First-principles data

SnGe2SiO8 [Imm2], Al substituting for Ge (site 1 of 2), 1 in 6 / BLYP+D3(BJ) (remark: doubtful: it includes the strain energy of another functional's geometry) / substitution energy: -3.49 eV
ZrTi4N5 [I4/m], vanadium substitutional on titanium, 1 in 16 / PBEsol / substitution energy: 1.61 eV